Computed values

AgRuF₈ (P4/nmm); PBE; enthalpy of formation -1.47 eV per atom
Y2ZnSb4 (I-4m2); r2SCAN; total magnetic moment per atom 0.00 μ_B/atom
Na₂PtAs (Cmcm); r2SCAN+rVV10; enthalpy of formation -0.54 eV per atom
AlVO₃ (R32); PBE; atomic volume 9.5 Å3/atom
Tl₂VI₄ (Pbam); PBE; mass density 5.47 g/cm³; energy relative to the most stable decomposition products 45 meV per atom; cohesive energy 2.65 eV per atom
B₂O₃ (Pbcn); DD-r2SCANH; Eg^dir − Eg (DD-r2SCANH) 0.23 eV
CaScPd₆Ge (P2₁/m); r2SCAN; total magnetic moment per atom 0.00 μ_B/atom
Li₃FeF₆ (C2/m); r2SCAN+U; mass density 3.02 g/cm³
Ruddlesden–Popper Sr₃V₂O₇; r2SCAN+U; mass density 5.24 g/cm³; energy relative to the most stable decomposition products -2 meV per atom
MnCoH (P4/mmm); PBE; atomic volume 8.2 Å3/atom
RbNiF₄ (P2₁/c); r2SCAN+U (remark: the magnetic order is undecided); maximum local magnetic moment 0.99 μ_B; net magnetization 0.14 T; FM stabilisation energy against the most favourable competing order 0.0 meV per magnetic atom
TlBa2RuO6 (C2/m); a test of r2SCAN's magnetic order (no splitting calculated); HSE06 mean altermagnetic band splitting 0.000 eV
Ca2CoO2Br2 (I4/mmm); r2SCAN+rVV10; maximum local magnetic moment 2.35 μ_B; net magnetization 0.00 T; FM stabilisation energy against the most favourable competing order -88.5 meV per magnetic atom
Li₂Ni₃O₆ (C2/m); r2SCAN; theoretical direct band gap 0.48 eV
Cd₂(CN₂)F₂ (P2/m); r2SCAN; atomic volume 14.0 Å3/atom
Li₂Fe₄O₇ (P1̄); r2SCAN+U; mass density 4.53 g/cm³; energy relative to the most stable decomposition products 59 meV per atom